DFT results

Formula & Symmetry & Case & Theory & Remark & Result \\
\hline
Sc6CoNi2 & I4/mcm & - & DFT-r2SCAN & - & volumetric mass density 4.35 g/cc; energy above the convex hull of competing phases 57 meV/atom; crystal binding energy relative to isolated atoms 4.48 eV per atom; DOS(E_F) 0.85 per eV per atom \\
Al2GeS & I-42d & - & DD-RSH-CAM with spin-orbit coupling & - & computed band gap 1.82 eV \\
(010) Cu2CdGeTe3Se surface & Cm, no. 8 & - & RPBE & on (010), next to Cu & RPBE activation energy for H2 dissociation from the gas phase 0.97 eV; RPBE transition-state energy for H2 dissociation 0.97 eV \\
Sc12Zr24C24N12F & R3, no. 146 & no spin & DFT-r2SCAN & - & volume 12.7 Å³ per atom \\